{"formula": "tetragonal ordered W0.5Mo0.5Ru", "sg": "I4/mmm", "xc": "PET-OMAD-S (machine-learned potential)", "elastic constant C44 [GPa]": 133.1, "Poisson's ratio (Hill average)": 0.344, "longitudinal speed of sound in a polycrystal [km/s]": 5.648, "transverse speed of sound in a polycrystal [km/s]": 2.757, "elastic Debye temperature [K]": 378.7}
{"formula": "trigonal Al2LaScSi2", "sg": "P-3m1", "xc": "PET-OMAD-S (machine-learned potential)", "elastic constant C44 [GPa]": 58.03, "Poisson's ratio (Hill average)": 0.276, "longitudinal speed of sound in a polycrystal [km/s]": 5.767, "transverse speed of sound in a polycrystal [km/s]": 3.207, "elastic Debye temperature [K]": 393.1}
{"formula": "tetragonal Al4PAs2Sb", "sg": "I-4", "xc": "GFN1-xTB (tight binding)", "elastic constant C44 [GPa]": 36.30, "Poisson's ratio (Hill average)": 0.326, "Vickers hardness (empirical estimate) [GPa]": 4.167, "longitudinal speed of sound in a polycrystal [km/s]": 5.292, "transverse speed of sound in a polycrystal [km/s]": 2.689, "elastic Debye temperature [K]": 318.6}
{"formula": "hexagonal Zn5Pd", "sg": "P-62m", "xc": "SevenNet-0 (machine-learned potential)", "remark": "doubtful: it relaxed to a cell whose proportions differ from the given one's by over 8%", "elastic constant C44 [GPa]": 9.91, "Poisson's ratio (Hill average)": 0.432, "longitudinal speed of sound in a polycrystal [km/s]": 3.560, "transverse speed of sound in a polycrystal [km/s]": 1.232, "elastic Debye temperature [K]": 170.1}